Computed values

* KBiSe2 in R3m, (11-20) surface, t_film = 8.4 Å: MACE-MPA-0 (machine-learned potential) E_surf 0.29 J m-2
* fluorite-type PtSn2 in Fm-3m, (311) surface, t_film = 9.7 Å: PET-OMAD-S (machine-learned potential) E_surf 0.88 J m-2
* La2STe2 in Cmc21, (110) surface, t_film = 8.7 Å: HSE06 E_surf 0.63 J m-2
* BaMgBiH in P4/nmm, (100) surface, t_film = 9.4 Å: HSEsol (remark: doubtful: it includes the strain energy of another functional's geometry) E_surf 0.63 J m-2
* YRh2Sn in I4/mmm, (100) surface, t_film = 4.5 Å: LDA (remark: doubtful: it includes the strain energy of another functional's geometry) E_surf 1.27 J m-2
* BeSnSb2 in I-42d, (110) surface, 10.7 Å film: PBEsol E_surf 0.72 J m-2
* SrGeN2 in P21/c, (001) surface, 5.2 Å film: HSE06 E_surf 1.22 J m-2
* Sc5Bi in Cmmm, (010) surface, t_film = 13.9 Å: r2SCAN E_surf 1.50 J m-2
* VAu3 in P4/nmm, (110) surface, 4.4 Å film: HSE06 (remark: doubtful: it includes the strain energy of another functional's geometry) E_surf 1.11 J m-2
* SrCo2Ga5 in Immm, (100) surface, t_film = 7.9 Å: r2SCAN+rVV10 E_surf 1.46 J m-2
* Co2Pt5Ni3 in C2/m, (100) surface, t_film = 8.1 Å: r2SCAN E_surf 2.29 J m-2
* LaFeSn3 in I4mm, (100) surface, t_film = 9.3 Å: r2SCAN (remark: doubtful: it includes the strain energy of another functional's geometry) E_surf 0.56 J m-2
* Zr2Zn3 in Cmcm, (001) surface, t_film = 4.2 Å: MACE-MPA-0 (machine-learned potential) E_surf 1.30 J m-2
* Ca3Zn2As4 in C2/m, (010) surface, t_film = 4.1 Å: r2SCAN E_surf 0.82 J m-2
* Cu2Sn3 in P63/mmc, (0001) surface, t_film = 18.8 Å: r2SCAN E_surf 0.61 J m-2
* LiCaAs in Pnma, (001) surface, t_film = 15.7 Å: PBEsol E_surf 0.89 J m-2
* Mg3La2Pd2 in C2/m, (100) surface, 9.6 Å film: HSE06 (remark: doubtful: it includes the strain energy of another functional's geometry) E_surf 1.00 J m-2
* MgPbSSe in P-6m2, (11-20) surface, t_film = 4.0 Å: PET-OMat-S (machine-learned potential) E_surf 0.13 J m-2
* MgBe2N2 in P-3m1, (10-11) surface, t_film = 9.1 Å: HISS (remark: doubtful: it includes the strain energy of another functional's geometry) E_surf 1.24 J m-2
* Mn2Te3 in P63/mcm, (10-11) surface, t_film = 6.1 Å: r2SCAN (remark: doubtful: it includes the strain energy of another functional's geometry) E_surf 0.28 J m-2
* laurionite-type HPbOI, (010) surface, t_film = 10.4 Å: SevenNet-0 (machine-learned potential) E_surf 0.17 J m-2
* Pb3SnS4 in R-3m, (10-10) surface, t_film = 4.8 Å: PBEsol E_surf 0.34 J m-2
* TiPd in P4/mmm, (110) surface, t_film = 21.7 Å: WC (remark: doubtful: it includes the strain energy of another functional's geometry) E_surf 2.12 J m-2
* ZnO in I4/m, (110) surface, t_film = 17.4 Å: WC (remark: doubtful: it includes the strain energy of another functional's geometry) E_surf 0.63 J m-2